PBEsol + spin-orbit coupling + Boltzmann transport gives fcc Ir(100) with one surface Ir vacancy per cell (118 Å² surface cell) (remark: the same calculation in r2SCAN missed its lab check) a diffuse scattering fraction 1 - p (0 for specular scattering) of 0.539, a resistivity increase due to surface scattering times film thickness, per surface, for thick films of 4.14 μΩ cm nm, a diffuse scattering cross section per defect of 31.9 Å² and a Δ(ρt) relative to the clean surface, per defect per nm² of 2.45 μΩ cm nm.
scalar-relativistic ωB97M-V predicts that a two-atom system of uncharged Cr and Ge in free space (lowest electronic state found, head-on collision, by centre-of-mass energy) (remark: not checked against measurements) has a r_min(E = 1 eV) of 1.850 Å, a r_min(E = 3 eV) of 1.713 Å, a r_min(E = 10 eV) of 1.497 Å, a r_min(E = 30 eV) of 1.265 Å, a r_min(E = 100 eV) of 1.002 Å and a r_min(E = 300 eV) of 0.763 Å.